Calculated properties

Zn2STe (R3m), -1.6% biaxial strain in the (0001) plane by PBEsol (remark: doubtful: the gap is so narrow that the bands may be inverted) => directional harmonic mean hole mass ⟨1/m$_{h}$*⟩⁻¹ 0.178 m₀
In$_{2}$GaP$_{3}$ (Imm2), +1.5% [100] uniaxial strain, lateral dimensions fixed by PBE+D3 => directional harmonic mean hole mass ⟨1/m$_{h}$*⟩⁻¹ 0.137 m₀, E(ε) − E(0) 1.977 meV atom⁻¹, uniaxial stress (tension positive) 1.730 GPa